Calculations on the neutral oxygen self-interstitial (O(i)) in LaBi2O4Cl [#123] (32-atom supercell, referenced to the pure elements) with DFT-PBEsol yield a formation energy of 1.51 eV.
Calculations on ScIn6GaO12 [#146] with MACE-MPA-0 (machine-learned potential) yield a volume of 12.7 Å³ per atom.